First-principles data

We ran optB88-vdW on trigonal Cr2FeSrO8 (P-3m1) and found that its density of states within about 0.4 eV of the Fermi energy is 0.272 states/eV per atom, its spin polarization around the Fermi energy is -98.64 % and its largest local spin magnetic moment μ_spin is 3.558 Bohr magnetons. When a neutral V(La) center in triclinic TiLaO3 (P-1) (30-atom host supercell, chemical potentials taken from the elemental phases) is calculated with r²SCAN, the ΔE_f is 4.53 eV.